Computed values

reactant complex (RC) for Al(CH3)3 + HOSiH2OSiH2OH → Al(OSiH2OSiH2OH)(CH3)2 + CH4 in the gas phase, singlet; path: direct proton transfer from the second OH; second reactant: a molecular model of a pair of neighbouring silanols; surface modeled: silica by ωB97X-D3(BJ) → Mayer bond order of the H–C bond formed in the reaction 0.07, d(H–O) for the bond formed by the reaction 2.58 Å, Mayer bond order of the H–O bond formed in the reaction 0.02